DFT results

europium silicide (Eu2Si) (Pnma) by DFT (r2SCAN) → energy of formation -0.53 eV per atom
sodium scandium fluoride (Na2ScF5) (Cmcm) by DFT (r2SCAN) → energy of formation -3.62 eV per atom